Simulation summary

With r2SCAN, we obtain for Pd at the Σ5 symmetric tilt grain boundary on the (310) plane with [001] tilt axis in fcc Ir (Ir substitutional site, 2.9 Å off the boundary plane, 1 solute/0.94 nm²) (remark: this method missed its lab check) a ΔE_seg (bulk Ir substitutional reference, negative = exothermic segregation) of -0.07 eV.